Simulation summary

compound, space group, case, theory, remark, result
gas-phase reaction SiEt(NMe2)3 → SiEt(NMe2)2 + NMe2, -, -, PBE0-D3(BJ), not checked against measurements, "BDE at 298 K 383.0 kJ/mol; entropy of reaction, ΔS_rxn (T = 298 K, P = 1 bar) 204 J/(mol K)"
TiSi2, Fddd, "randomly placed Ge atoms on Si sites, 11.9 per 100 lattice sites, or 18% of the Si sites", r²SCAN on PBEsol geometries, -, approximate relative contribution of titanium to the PDOS at E_F 81 %; approximate relative contribution of silicon to the PDOS at E_F 14 %; approximate relative contribution of germanium to the PDOS at E_F 5 %
"InGaZnO4 (amorphous, low density, 4.75 g/cm³)", -, "Zn atom (bonded to 4 O at 1.91 to 2.02 Å), pristine structure from quench run 2", LAK on r²SCAN geometries, such values missed their lab check; a learned potential made the glass, C_Q (e²qQ/h) of ⁶⁷Zn -21.0 MHz
reaction TaF5(PH3)(g) + e⁻ → TaF5⁻(g) + PH3⁺(g) + e⁻, -, -, ωB97M-V//ωB97X-D3(BJ), not checked against measurements, "E_th (thermochemical, 0 K) 9.20 eV"
clean (110) facet of W, -, "AlCl3 adsorbed on a full inhibitor layer of butanethiol (bound by BuSH → C4H9* + S* + ½ H2; 2.7 per nm²), 1.48 nm² supercell", r²SCAN+rVV10, "the inhibitors move aside, over an unknown barrier", "d(Cl_ads–W_surf), shortest 2.60 Å; d(Al_ads–W_surf), shortest 2.68 Å; Al height of the precursor above the pristine layer's top heavy atom -2.2 Å; net molecular charge in the adsorbed state (Bader partitioning) -0.32 e"
Mg + Se system (two neutral atoms in free space), -, "lowest state identified, negative values mean the selenium end is negative", scalar-relativistic r²SCAN, -, dipole moment at a separation of 0.5 Å 2.61 D; dipole moment at a separation of 0.6 Å 1.95 D; dipole moment at a separation of 0.7 Å 0.86 D; dipole moment at a separation of 0.8 Å 0.11 D; dipole moment at a separation of 0.9 Å -0.39 D; dipole moment at a separation of 1 Å -0.79 D
AlN(10-10) with all outermost Al and N atoms singly capped by F and H respectively, -, "etch step *AlF + HCl(g) → *AlF-Cl + H (on 1 N) (HCl splitting its H-Cl bond), 0.93 nm² surface cell", rev-vdW-DF2//r²SCAN+rVV10, not checked against measurements; a higher saddle may lie on the way, activation energy E_a with respect to the adsorbed reactant state 2.14 eV; barrier height relative to the separated reactants 1.75 eV; reverse activation barrier 1.09 eV
single Rh adatom on a free-standing pristine 1T-PtSe2 monolayer, -, activated state for permeation through the membrane, r²SCAN+rVV10, -, distortion energy of the sheet 5.51 eV
Si + Se system (two neutral atoms in free space), -, most stable electronic state found, scalar-relativistic r²SCAN, -, excitation energy from the lowest to the next electron configuration found at 0.3 Å 0.69 eV; excitation energy from the lowest to the next electron configuration found at 0.35 Å 0.23 eV; excitation energy from the lowest to the next electron configuration found at 0.4 Å 0.65 eV; excitation energy from the lowest to the next electron configuration found at 0.45 Å 0.15 eV; excitation energy from the lowest to the next electron configuration found at 0.5 Å 0.04 eV; excitation energy from the lowest to the next electron configuration found at 0.6 Å 0.03 eV
Cd + Os system (two neutral atoms in free space), -, "lowest-energy state found, ratio of the interatomic potential to the unscreened nuclear repulsion", scalar-relativistic r²SCAN, "not checked against measurements; lacks spin-orbit coupling, which matters here", φ(r = 1.8 Å) 0.000306; φ(r = 2 Å) 0.000120; φ(r = 2.2 Å) 2.17e-05; φ(r = 2.4 Å) -2.14e-05; φ(r = 2.6 Å) -3.43e-05
Sc-doped monoclinic Hf0.5Zr0.5O2 (P21/c) with Sc on 6.25% of cation sites and charge-compensating vacancies on 1.56% of O sites, -, "epitaxially strained to the (111) plane of the polar phase at +3% biaxial strain, in its own lowest-energy orientation, single Hf15Zr15Sc2O63 SQS", r²SCAN+rVV10, -, average effective coordination number of Sc 6.1; average bond length of Sc 2.130 Å; average effective coordination number of Hf 6.7; average bond length of Hf 2.127 Å; average effective coordination number of Zr 6.6; average bond length of Zr 2.138 Å
zirconia, "P42/nmc, No. 137", "Cr_Zr, using elemental reference phases for the atomic chemical potentials", r²SCAN with HSE06 band edges, not checked against measurements, E_form (E_F at midgap) 5.59 eV; favored charge state for the Fermi level at the gap center -1 e
gaseous SiCl2(OH2), -, name: aquadichlorosilicon, B2GP-PLYP-D3(BJ)//ωB97X-D3(BJ), not checked against measurements, vertical ionization potential 9.13 eV; adiabatic ionization energy 8.07 eV; adiabatic electron affinity EA_ad (anion fragments into a weakly bound complex) 1.15 eV; anion VDE (anion is a weakly bound complex of fragments) 1.82 eV
step in which adsorbed MoO2F2 and adsorbed B react to give adsorbed MoO2F and adsorbed BF on Mo(110), -, -, RPBE//rev-vdW-DF2, "the barrier may be too low, as DFT didn't follow the whole path; a lower minimum lies just before the saddle", E_act vs. separately adsorbed reactants 0.45 eV
one O atom filling a single Ta vacancy 3.3 Å beneath the Si-terminated (10-12) facet of TaSi2, -, oxygen relaxes away from the ideal site, rev-vdW-DF2, this method missed its lab check on pure metals, formation energy of substitutional O on the Ta site relative to H2O(g) − H2(g) and Ta(s) 3.33 eV; energy of segregation from the corresponding site 4.2 Å deep to this site (negative if favorable) -0.50 eV
"OH-terminated m-HfO2(-111) (terminal OH: 2.3 nm⁻², bridging OH: 2.3 nm⁻²)", -, "N atom (in C3H9HfNO; bonded to 2 C and Hf) of the adsorbed product of the step (O)2Hf(NEtMe)2* + H2O → (O)2Hf(NEtMe)(OH)* + HNEtMe (earlier: Hf(NEtMe)4 binds at O-H and loses NEtMe as HNEtMe, then the grafted group loses NEtMe as HNEtMe to another O-H), areal coverage of 0.76 per square nanometer", PBEsol ΔSCF on r²SCAN+rVV10 geometries, "its lab check passed, but had no case like this; the product may have lower forms", nitrogen 1s ionisation energy referred to the adsorbate-free surface's vacuum level after calibration against a single measured line 402.84 eV
gaseous SiF2(NEtMe)⁺, -, cation of: (ethylmethylamido)difluorosilicon, ωB97M-V//ωB97X-D3(BJ), -, lowest-energy spin multiplicity 1
gaseous RhHCl2, -, name: dichlorohydridorhodium, binary-encounter-Bethe (BEB) theory on Hartree-Fock orbitals with an ωB97M-V threshold, not checked against measurements; Hartree-Fock's electronic state may differ from DFT's; a ground state's spin is unsure, "σ_ion (total, electron impact, 12 eV) 0.121 Å²; σ_ion (total, electron impact, 15 eV) 1.32 Å²; σ_ion (total, electron impact, 20 eV) 3.84 Å²; σ_ion (total, electron impact, 30 eV) 7.33 Å²; σ_ion (total, electron impact, 50 eV) 10.2 Å²; σ_ion (total, electron impact, 70 eV) 10.8 Å²"
"one Ir atom on free-standing graphene with a single C vacancy, at 4% biaxial tension", -, -, r²SCAN+rVV10, this method missed its lab check, "E_sheet + E_free atom − E_sheet+atom at the most stable site 10.23 eV; energy at the penetration transition state, referenced to the free atom -8.59 eV; adsorption energy at the most stable site relative to bulk Ir, negative if more stable than the bulk -2.64 eV; transition-state energy for passing through the sheet, relative to bulk Ir -1.01 eV; energy of the most strongly bound site measured from the adatom state on the pristine sheet -8.67 eV; relative energy of the pass-through transition state (zero: adatom on pristine sheet) -7.03 eV"
non-crystalline HfF4, -, "reaction Hf(CH3)3* + F* → Hf vacancy + HfF(CH3)3(g) at a top Hf atom (originally bonded to 6 F), 1.39 nm² surface cell", ωB97M-V//r²SCAN+rVV10, not checked against measurements; one site of one small amorphous model, desorption energy (E_des) of the etch product 2.57 eV
"amorphous Si3N4, surface groups: 4.3 NH2/nm² + 4.3 NH/nm²", -, "reaction AcOH → OAc* + H* (by O-H scission, opening one of the surface's Si-N bonds; AcOH = acetic acid), 1.16 nm² supercell", HSE06-D3(BJ)//r²SCAN+rVV10, r2SCAN+rVV10 missed its lab check on barriers; its edge-sharing tetrahedra may be unusually reactive; one patch of a glass that a learned potential made; the slab has a lower form, reaction barrier from the adsorbed state 0.55 eV; TS energy relative to separated reactants -0.50 eV
"Si(100)-2×1:H, with a single H on every dimer atom", -, "reaction GeH4 → GeH3* + H* (opening one of the surface's Si-Si bonds), 1.18 nm² supercell", optB88-vdW//r²SCAN+rVV10, r2SCAN+rVV10 missed its lab check on barriers, reaction barrier from the adsorbed state 2.23 eV; TS energy relative to separated reactants 1.96 eV
the reaction (CH3)3CNH2* → CH3C(CH3)CH3* + NH2* on N/Ti-terminated TiN(100), -, -, rev-vdW-DF2, not checked against measurements, reaction energy for separately adsorbed reactants and products 0.46 eV
gas-phase dissociative electron attachment e⁻ + TiCp(NH2)2 → TiCp(NH2) + NH2⁻, -, -, PBE0-D3(BJ)//ωB97X-D3(BJ), not checked against measurements, "E_th (thermochemical, 0 K) 3.23 eV"
diamond (carbon), -, "(B_C + H_i) complex, charge state 0", DFT (r2SCAN), such values missed their lab check, "C 1s binding energy shift from the defect-free crystal in the initial-state approximation, for one atom 2.6 Å from the defect centre (lower value of 2 site types at this distance) -0.04 eV; initial-state ΔE_B(C 1s) w.r.t. perfect crystal (avg. of 2 atoms at r = 2.6 Å from defect center, higher-valued of 2 site types at this r) 0.18 eV; initial-state C 1s core-level binding-energy shift relative to the perfect crystal, averaged over 2 atoms 2.9 Å from the defect center -0.10 eV"
gas-phase dissociative electron attachment e⁻ + RuMeCl2 → RuCl2 + CH3⁻, -, -, B2GP-PLYP-D3(BJ)//ωB97X-D3(BJ), not checked against measurements, "E_th (thermochemical, 0 K) 1.94 eV"
H3PO4-mediated Si–O bond scission in the SiO2 model cluster Si(OH)F2-OSiH3 in water, -, "3 added explicit waters, c(etchant) = 1 mol/L, along the associative path", LC-ωPBE-D3(BJ)/SMD//B3LYP-D4, this method missed its lab check; the change with temperature is unreliable, log10 of the pseudo-first-order Eyring rate constant per bond in s⁻¹ at 80 °C and 1 mol/L etchant 3.7; log10 of the pseudo-first-order Eyring rate constant per bond in s⁻¹ at 160 °C and 1 mol/L etchant 3.5
aluminum, "Fm-3m, No. 225", "freestanding 1.27-nm-diameter nanowire oriented along the [100] direction, 32 atoms per unit cell", DFT (r2SCAN), -, broken-bond fraction of the ideal bulk-truncated structure (bulk bonds ≤ 3.38 Å) 22 %; fraction of atoms with CN < CN_bulk in the ideal bulk-truncated structure 62 %
Rh2Si, "Pnma, No. 62", "single Rh self-diffusion hop by the vacancy mechanism, jump distance 2.8 Å, (Δx, Δy, Δz) = (-0.37, 0, 0.27) fractional, start: Rh on 4c, d_NN(Rh-Si) = 2.47 Å, end: Rh on 4c, d_NN(Rh-Si) = 2.39 Å", RPBE, not checked against measurements, migration energy E_m 1.20 eV; saddle-point energy relative to the final state of the forward jump 1.22 eV
polar orthorhombic (Pca21) HfO2 with Mg on 3.12% of the cation sites and compensating vacancies on 1.56% of the O sites, -, "(111) film at -1% biaxial strain, one quasi-random Hf31MgO63 cell, uniform polarization reversal with the polar and spacer layers swapping roles", DFT (LDA), not checked against measurements, "energy of the switched state relative to the initial state, with the dopant sites unchanged 24.5 meV per formula unit; half the switched polarization along c 55.5 μC/cm²"
gas-phase dissociation IrCp(CNMe) → IrCp + CNMe, -, CNMe: methyl isocyanide, r²SCAN-D4//ωB97X-D3(BJ), not checked against measurements; a ground state's spin is unsure, BDE at 0 K 3.23 eV
a-In–Ga–Zn–O with cation ratio In:Ga:Zn = 2:2:1, -, "Ga atom (bonded to 4 O at 1.80 to 1.88 Å), pristine structure from quench run 3", LAK on r²SCAN geometries, such values missed their lab check; a learned potential made the glass, ⁷¹Ga quadrupolar coupling constant C_Q 15.7 MHz